Calculated properties

Within HSE06, the (110) zircon-type GdCrO₄ surface (film 7.6 angstroms in thickness) is found to have a calculated bandgap of 0.00 eV.

Within HSE06, the (110) surface of AgIn4 (I4/m) (4.9 Å film) is found to have a calculated bandgap of 0.00 eV.

Within HSEsol, the (100) surface plane of NaCoF₃ (sodium cobalt fluoride) (Pnma, No. 62) (film 11.2 angstroms in thickness) (remark: not the ground state) is found to have a calculated bandgap of 4.53 eV.

Within HSE06, Zr5NbC6 (C2/m) is found to have a calculated bandgap of 0.00 eV.